[r2SCAN+rVV10] Bi₃SbTe₆ (space group R3̄m, No. 166), tellurium-site oxygen, ordered alloy, 6c site with 3 Bi nearest neighbors at an average distance of 3.07 Å: nearest-neighbour distance dNN of O (neighbour: Bi), charge 0 = 2.31 Å, displacement of O from the lattice site in charge state 0 = 1.25 Å